Simulation summary

ordered In0.5Al0.5P (No. 115), interstitial magnesium atom (Mg_i)
functional: HSE06 hybrid DFT
remark: a further charge may be stable; a lower state may be missing; this method missed its lab check
most positive stable charge state: 2 e